oxidation of the Si-Si bond of cluster-model silicon, Si(OH)3-Si(OH)3, by the HO2⁻ ion in water, explicit solvation by 3 extra waters, 1 molar etchant, oxidation in more than one elementary step | ωB97M-V/C-PCM//B3LYP-D4 (remark: this method missed its lab check) | ΔGRC relative to isolated reactants (T = 25 °C): -21.5 kJ/mol | free energy of TS1 (Si–O formation with H transfer) relative to the isolated reactants at 25 °C: -2.7 kJ/mol | G(intermediate) − G(separated reactants) with the bond still intact at 25 °C: -16.4 kJ/mol | Gibbs free energy change from the free reactants to the second transition state (Si–O bond forms as the Si–Si and O–O bonds break, with 2 hydrogen transfers) at 25 °C: 1.4 kJ/mol | Gibbs energy ΔG of the post-reactive complex relative to the reactants at infinite separation (25 °C): -633.2 kJ/mol
the aqueous cleavage of the Si-Ge bond of Si(OH)3-GeH3 (a cluster model of SiGe) by acid hydrolysis with H3O⁺, 3 further explicit waters, etchant at 1 mol/L, associative path | PBE0-D3(BJ)/SMD//B3LYP-D4 (remark: this method missed its lab check; probably too high, as the hydronium must stay beside the bond) | ΔGRC relative to isolated reactants (T = 25 °C): 22.2 kJ/mol | relative Gibbs energy of TS1 (Si-O formation, 25 °C, separated reactants taken as zero): 84.2 kJ/mol | Gibbs free energy of the first intermediate (adduct) relative to the separated reactants at 25 °C: 81.8 kJ/mol | relative Gibbs energy of TS2 (Si-Ge cleavage and H transfer, 25 °C, separated reactants = 0): 123.5 kJ/mol | second-intermediate free energy referenced to the free reactants (bond broken, entering group bonded to the centre, 25 °C): 105.2 kJ/mol | Gibbs energy ΔG of the post-reactive complex relative to the reactants at infinite separation (25 °C): -40.5 kJ/mol
Si-H bond cleavage in SiH(SiH3)2-H (Si cluster model) by aqueous HF, plus 2 explicit H2O, etchant conc. 1 M, proceeding associatively | PBE0-D3(BJ)/SMD//B3LYP-D4 (remark: this method missed its lab check) | ΔGRC relative to isolated reactants (T = 25 °C): 26.9 kJ/mol | ΔG_TS1 vs. isolated reactants (Si–F bond making plus 2 H transfers, T = 25 °C): 115.5 kJ/mol | ΔG of the adduct intermediate with respect to the separate reactants at 25 °C: 107.9 kJ/mol | Gibbs energy ΔG of the post-reactive complex relative to the reactants at infinite separation (25 °C): -16.3 kJ/mol
Si-Ge bond breaking by H2O, with assistance from H3PO4, in the water-solvated SiH(GeH3)(OH)-GeH3 cluster model of SiGe, 3 additional explicit water molecules, 1 M etchant, direct pathway without adduct formation | r2SCAN-D4/SMD//B3LYP-D4 (remark: this method missed its lab check) | ΔGRC relative to isolated reactants (T = 25 °C): 10.3 kJ/mol | free energy of activation for the first step (Si–O bond formation with Si–Ge bond scission and H transfer) measured from the separated reactants at 25 °C: 90.7 kJ/mol | Gibbs free energy of the intermediate (bond cleaved, new group on the central atom) relative to the separated reactants at 25 °C: 72.1 kJ/mol | relative Gibbs energy of TS2 (2 H transfers, 25 °C, separated reactants = 0): 61.2 kJ/mol | Gibbs energy ΔG of the post-reactive complex relative to the reactants at infinite separation (25 °C): -53.9 kJ/mol
oxidation of Si(SiH3)F2-H at its Si-H bond by H2O2 with added HCl in aqueous solution (cluster model of Si), 3 extra explicit H2O, preassociated etchant at 1 mol/L, multistep oxidation | PBE0-D3(BJ)/SMD//B3LYP-D4 (remark: this method missed its lab check) | ΔGRC relative to isolated reactants (T = 25 °C): 22.8 kJ/mol | ΔG of the adduct intermediate with respect to the separate reactants at 25 °C: 54.4 kJ/mol | Gibbs energy of the second transition state relative to the separated reactants (Si-O forms, H-O forms, Si-H breaks, O-O breaks and H transfer, 25 °C): 89.1 kJ/mol | Gibbs energy ΔG of the post-reactive complex relative to the reactants at infinite separation (25 °C): -447.8 kJ/mol
Si nitride Si-N bond cleavage by OH⁻ (Si(NH2)3-NH2 cluster, aqueous phase), plus 6 explicit H2O, etchant conc. 1 M, proceeding associatively | ωB97M-V/SMD//B3LYP-D4 (remark: this method missed its lab check) | ΔGRC relative to isolated reactants (T = 25 °C): 17.1 kJ/mol | relative Gibbs energy of TS1 (Si-O formation, 25 °C, separated reactants taken as zero): 54.3 kJ/mol | Gibbs free energy of the first intermediate (adduct) relative to the separated reactants at 25 °C: 26.4 kJ/mol | free energy of intermediate 2 (an adduct) with respect to the isolated reactants at 25 °C: 5.4 kJ/mol | G(INT3, adduct) − G(separated reactants) at 25 °C: 9.1 kJ/mol | Gibbs energy ΔG of the post-reactive complex relative to the reactants at infinite separation (25 °C): -48.2 kJ/mol
hydrolysis of Si-O in SiF3-OGe(OH)3 by H2O with H3PO4 assistance, in water, cluster model of the SiGe oxide, plus 3 explicit H2O, etchant conc. 1 M, proceeding associatively | r2SCAN-D4/SMD//B3LYP-D4 (remark: this method missed its lab check) | ΔGRC relative to isolated reactants (T = 25 °C): 12.1 kJ/mol
reaction of HCl with Ge(OGeH3)2(OH)–OGeH3 (model compound for GeO2) that cleaves the Ge–O linkage in aqueous solution, 3 extra explicit H2O, [preassociated etchant] = 1 M, associative mechanism | ωB97M-V/SMD//B3LYP-D4 (remark: this method missed its lab check) | ΔGRC relative to isolated reactants (T = 25 °C): 7.6 kJ/mol | free energy of TS1 (Ge–Cl formation with H transfer) relative to the isolated reactants at 25 °C: 22.7 kJ/mol | Gibbs free energy of the first intermediate (adduct) relative to the separated reactants at 25 °C: 12.8 kJ/mol | free energy of intermediate 2 (an adduct) with respect to the isolated reactants at 25 °C: 13.3 kJ/mol | Gibbs free energy change ΔG on going from the separated reactants to the second TS (Ge–O scission) at 25 °C: 23.2 kJ/mol | Gibbs energy ΔG of the post-reactive complex relative to the reactants at infinite separation (25 °C): 14.2 kJ/mol
the aqueous cleavage of the Ge-H bond of Ge(GeH3)3-H (a cluster model of germanium) by F⁻ with NH4⁺, 3 further explicit waters, etchant at 1 mol/L, its parts already together, direct path with no adduct | ωB97M-V/SMD//B3LYP-D4 (remark: this method missed its lab check) | ΔGRC relative to isolated reactants (T = 25 °C): 24.7 kJ/mol | ΔG‡ vs. separated reactants (Ge–F formation, Ge–H cleavage, H transfer, 25 °C): 150.1 kJ/mol | Gibbs energy ΔG of the post-reactive complex relative to the reactants at infinite separation (25 °C): 50.3 kJ/mol
the aqueous cleavage of the Sn-O bond of Sn(CH3)2(OH)-OSn(OH)2CH3 (a cluster model of a tin-oxo resist) by HCl, 3 further explicit waters, etchant at 1 mol/L, its parts already together, a path on which the metal first binds the new group | ωB97M-V/SMD//B3LYP-D4 (remark: this method missed its lab check; includes the metal's uptake of water; the metal may hold too few waters; forms with a further bridge, which can be much lower, were left out) | ΔGRC relative to isolated reactants (T = 25 °C): -53.7 kJ/mol | Gibbs energy with respect to the infinitely separated reactants of the intermediate with the bond intact and a new group other than water coordinated to the metal at 25 °C: -57.3 kJ/mol | Gibbs energy ΔG of the post-reactive complex relative to the reactants at infinite separation (25 °C): -46.4 kJ/mol
oxidation of the Ge-Ge bond in the Ge(GeH3)3-GeH3 cluster (a model for germanium) by H2O2 in the presence of HCl in aqueous medium, 3 more explicit waters, c(etchant) = 1 mol/L, etchant preassembled, oxidation in one step | LC-ωPBE-D3(BJ)/SMD//B3LYP-D4 (remark: this method missed its lab check) | ΔGRC relative to isolated reactants (T = 25 °C): 21.8 kJ/mol | ΔG‡ (separated-reactant reference), 2 Ge-O bonds form while Ge-Ge and O-O break, 25 °C: 172.5 kJ/mol | Gibbs energy ΔG of the post-reactive complex relative to the reactants at infinite separation (25 °C): -328.3 kJ/mol
the aqueous cleavage of the Ge-Ge bond of GeH(OH)2-GeH3 (a cluster model of germanium) by NH2O⁻, 3 further explicit waters, etchant at 1 mol/L, associative path | LC-ωPBE-D3(BJ)/SMD//B3LYP-D4 (remark: this method missed its lab check) | ΔGRC relative to isolated reactants (T = 25 °C): 2.9 kJ/mol | Gibbs free energy of the first intermediate (adduct) relative to the separated reactants at 25 °C: 11.9 kJ/mol | Gibbs free energy of TS2 (Ge–Ge bond cleavage) relative to the separated reactants at 25 °C: 85.8 kJ/mol | second-intermediate free energy referenced to the free reactants (bond broken, entering group bonded to the centre, 25 °C): 66.3 kJ/mol | Gibbs energy ΔG of transition state 3 (hydrogen transfer step) with respect to infinitely separated reactants at 25 °C: 79.9 kJ/mol | Gibbs energy ΔG of the post-reactive complex relative to the reactants at infinite separation (25 °C): 4.2 kJ/mol
attack of HF(aq) that breaks the Si–N bond of Si(OH)3-NHSiH3 (a cluster representing silicon nitride), plus 4 explicit H2O, etchant conc. 1 M, proceeding associatively | ωB97M-V/C-PCM//B3LYP-D4 (remark: this method missed its lab check) | ΔGRC relative to isolated reactants (T = 25 °C): 20.3 kJ/mol | relative Gibbs energy of TS1 (Si-F formation, 25 °C, separated reactants taken as zero): 53.4 kJ/mol | ΔG of the adduct intermediate with respect to the separate reactants at 25 °C: -7.5 kJ/mol | Gibbs free energy change ΔG on going from the separated reactants to the second TS (Si–N scission) at 25 °C: 1.2 kJ/mol | Gibbs energy ΔG of the post-reactive complex relative to the reactants at infinite separation (25 °C): -35.5 kJ/mol
H3O⁺-assisted cleavage of the Si–N bond of Si(NH2)F2-NHSiH3 (a Si3N4 model cluster) by H3PO4 in water, 3 extra explicit H2O, [preassociated etchant] = 1 M, associative mechanism | r2SCAN-D4/SMD//B3LYP-D4 (remark: this method missed its lab check) | ΔGRC relative to isolated reactants (T = 25 °C): 15.1 kJ/mol | Gibbs free energy of the first intermediate (adduct) relative to the separated reactants at 25 °C: -34.8 kJ/mol | Gibbs energy ΔG of transition state 2 (transfer of hydrogen) relative to the infinitely separated reactants at 25 °C: -14.2 kJ/mol | free energy of intermediate 2 (an adduct) with respect to the isolated reactants at 25 °C: -42.4 kJ/mol | Gibbs energy of the third activated complex (Si-O bond forming) minus the summed Gibbs energies of the individual reactants at 25 °C: -20.6 kJ/mol | G(INT3, adduct) − G(separated reactants) at 25 °C: -76.2 kJ/mol
cleavage of the boron–nitrogen bond of B(NH2)2-NHB(NH2)2, a cluster model of BN, by water in aqueous solution, pure water, 3 explicit water molecules added, via the associative pathway | r2SCAN-D4/SMD//B3LYP-D4 (remark: this method missed its lab check) | ΔGRC relative to isolated reactants (T = 25 °C): 5.7 kJ/mol | relative Gibbs energy of TS1 (B-O formation, 25 °C, separated reactants taken as zero): 82.5 kJ/mol | Gibbs free energy of the first intermediate (adduct) relative to the separated reactants at 25 °C: 10.6 kJ/mol | free energy of intermediate 2 (an adduct) with respect to the isolated reactants at 25 °C: 33.7 kJ/mol | G(INT3, adduct) − G(separated reactants) at 25 °C: 30.8 kJ/mol | Gibbs free energy of the fourth transition state (B-N bond cleavage) relative to the separated reactants at 25 °C: 31.6 kJ/mol
aqueous-phase scission of the aluminum–oxygen bond in AlF2(H2O)-OAl(OH)2(H2O) (a molecular model for Al2O3) by the F⁻ ion, 3 additional explicit waters, etchant concentration 1 mol/L, via initial coordination of the entering group to the metal | ωB97M-V/C-PCM//B3LYP-D4 (remark: this method missed its lab check; includes the metal's uptake of water; the metal may hold too few waters; forms with a further bridge, which can be much lower, were left out) | ΔGRC relative to isolated reactants (T = 25 °C): -48.7 kJ/mol | Gibbs energy ΔG of the post-reactive complex relative to the reactants at infinite separation (25 °C): -61.8 kJ/mol
reaction of HBr with Cd(OH)(H2O)2–SH (model compound for CdS) that cleaves the Cd–S linkage in aqueous solution, route starting with metal binding of the new group, in 1 M pre-associated etchant with 3 extra explicit solvent waters | PBE0-D3(BJ)/SMD//B3LYP-D4 (remark: this method missed its lab check; includes the metal's uptake of water; the metal may hold too few waters) | ΔGRC relative to isolated reactants (T = 25 °C): -66.7 kJ/mol | relative Gibbs energy of TS1 (Cd-Br formation, 25 °C, separated reactants taken as zero): -58.4 kJ/mol | Gibbs energy with respect to the infinitely separated reactants of the intermediate with the bond intact and a new group other than water coordinated to the metal at 25 °C: -93.0 kJ/mol | Gibbs free energy change ΔG on going from the separated reactants to the second TS (Cd–S scission) at 25 °C: -30.3 kJ/mol | Gibbs energy ΔG of the post-reactive complex relative to the reactants at infinite separation (25 °C): -38.6 kJ/mol
the aqueous oxidation of the Ge-Ge bond of Ge(GeH3)3-GeH3 (a cluster model of germanium) by H2SO5, 3 further explicit waters, etchant at 1 mol/L, its parts already together, one-step oxidation | ωB97M-V/C-PCM//B3LYP-D4 (remark: this method missed its lab check) | ΔGRC relative to isolated reactants (T = 25 °C): 38.7 kJ/mol | Gibbs energy ΔG of the post-reactive complex relative to the reactants at infinite separation (25 °C): -336.8 kJ/mol
Ti(OH)3-OSi(OH)3 + HF2⁻ reaction in water (Ti–O bond breaking, Ti silicate cluster model), 3 additional explicit waters, etchant concentration 1 mol/L, via initial coordination of the entering group to the metal | ωB97M-V/C-PCM//B3LYP-D4 (remark: this method missed its lab check; includes the metal's uptake of water; the metal may hold too few waters; forms with a further bridge, which can be much lower, were left out) | ΔGRC relative to isolated reactants (T = 25 °C): -14.9 kJ/mol | Gibbs free energy at 25 °C of intermediate Int1 (after the metal binds a new ligand other than water, before bond cleavage) referenced to the infinitely separated reactants: -38.9 kJ/mol | Gibbs free energy of TS2 (Ti–F bond formation) relative to the separated reactants at 25 °C: -25.2 kJ/mol | Gibbs energy ΔG of transition state 3 (hydrogen transfer step) with respect to infinitely separated reactants at 25 °C: -35.2 kJ/mol
the aqueous cleavage of the Si-O bond of SiF3-OSiH3 (a cluster model of SiO2) by water, 2 further explicit waters, in pure water, associative path | r2SCAN-D4/SMD//B3LYP-D4 (remark: this method missed its lab check) | ΔGRC relative to isolated reactants (T = 25 °C): 17.8 kJ/mol | Gibbs free energy of the first intermediate (adduct) relative to the separated reactants at 25 °C: 0.3 kJ/mol | Gibbs energy ΔG of transition state 2 (transfer of hydrogen) relative to the infinitely separated reactants at 25 °C: 20.6 kJ/mol | free energy of intermediate 2 (an adduct) with respect to the isolated reactants at 25 °C: 5.1 kJ/mol | Gibbs energy ΔG of transition state 3 (hydrogen transfer step) with respect to infinitely separated reactants at 25 °C: 16.9 kJ/mol | G(INT3, adduct) − G(separated reactants) at 25 °C: 20.0 kJ/mol
NH4⁺-assisted Mo–O cleavage by aqueous HF2⁻ in the MoO2(OH)-OMoO2OH model of MoO3, route starting with metal binding of the new group, in 1 M pre-associated etchant with 3 extra explicit solvent waters | r2SCAN-D4/SMD//B3LYP-D4 (remark: this method missed its lab check; includes the metal's uptake of water; the metal may hold too few waters; forms with a further bridge, which can be much lower, were left out) | ΔGRC relative to isolated reactants (T = 25 °C): -17.6 kJ/mol | Gibbs energy with respect to the infinitely separated reactants of the intermediate with the bond intact and a new group other than water coordinated to the metal at 25 °C: -40.4 kJ/mol | Gibbs energy ΔG of the post-reactive complex relative to the reactants at infinite separation (25 °C): -17.7 kJ/mol
Ge–O bond cleavage in Ge(OH)F2-OSiH3 (a cluster model of SiGe oxide) by HCl in aqueous solution, 3 extra explicit H2O, [preassociated etchant] = 1 M, associative mechanism | ωB97M-V/SMD//B3LYP-D4 (remark: this method missed its lab check) | ΔGRC relative to isolated reactants (T = 25 °C): 22.5 kJ/mol | relative Gibbs energy of TS1 (Ge-Cl formation, 25 °C, separated reactants taken as zero): 24.9 kJ/mol | Gibbs free energy of the first intermediate (adduct) relative to the separated reactants at 25 °C: -10.5 kJ/mol | ΔG‡ of TS2 (Ge–O bond making with H transfer, 25 °C) measured from the separated reactants: 9.1 kJ/mol | free energy of intermediate 2 (an adduct) with respect to the isolated reactants at 25 °C: -22.5 kJ/mol | G(TS3, 2 H transfers) − ΣG(isolated reactants) at 25 °C: 2.9 kJ/mol
Sn–O bond rupture of the Sn(OH)3–OZn(OH)(H2O)2 cluster by water-solvated HF2⁻ (model for oxides of In, Ga, Zn or Sn, as in IGZO or ITO), 3 additional explicit waters, etchant concentration 1 mol/L, via initial coordination of the entering group to the metal | PBE0-D3(BJ)/SMD//B3LYP-D4 (remark: this method missed its lab check; includes the metal's uptake of water; the metal may hold too few waters; forms with a further bridge, which can be much lower, were left out) | ΔGRC relative to isolated reactants (T = 25 °C): -88.7 kJ/mol | relative Gibbs energy of TS1 (Sn-F formation, 25 °C, separated reactants taken as zero): -50.0 kJ/mol
aqueous silicon–hydrogen bond oxidation in the Si(SiH3)2F–H cluster model of Si with ClO⁻ as the oxidant, explicit solvation by 3 extra waters, 1 molar etchant, oxidation in more than one elementary step | DLPNO-CCSD(T)/CBS//B3LYP-D4 plus ωB97M-V/SMD solvation (remark: this method missed its lab check) | ΔGRC relative to isolated reactants (T = 25 °C): 28.7 kJ/mol | ΔG of the adduct intermediate with respect to the separate reactants at 25 °C: 2.9 kJ/mol | Gibbs energy of TS II relative to the separated reactants, H–O bond formation, Si–H bond cleavage and O–Cl bond cleavage, 25 °C: 49.2 kJ/mol | Gibbs energy ΔG of the post-reactive complex relative to the reactants at infinite separation (25 °C): -397.3 kJ/mol